r2SCAN on r2SCAN+rVV10 geometries gives free-standing wz-ZnO(0001) (bulk space group P6_3mc, thickness of 6 cation layers) ((2×2) cell, OH⁻(ads) on the (+) face, H⁺(ads) on the (−) face, 3 of each per 36 Å²) (remark: not checked against measurements; unsure, as the film's gap is nearly or fully closed in r2SCAN+rVV10; includes the effect of the field from its faces' net charge) a surface excess energy per unit area relative to the parent crystal and gaseous H₂O at 0 K, averaged over both sides of 0.811 J/m² and an energy with respect to bulk wurtzite (P63mc) and gas-phase H₂O at 0 K of 152.5 meV per cation.

PBEsol on r2SCAN+rVV10 geometries predicts that a vacuum-separated Hf₀.₅Zr₀.₅O₂ (010) slab containing 2 cation planes and constructed from the non-centrosymmetric orthorhombic structure (space group Pca2_1) (polar c axis, alternate Hf and Zr layers, in-plane relaxed lattice, with as-cut areas, no adsorbates) (remark: not checked against measurements; the film left that phase as it relaxed, and what it became depends on the search) has a slab energy in excess of the bulk crystal divided by the total area of both surfaces of 0.732 J/m² and an energy difference E − Em (m: bulk monoclinic P21/c phase) of 662.2 meV per cation.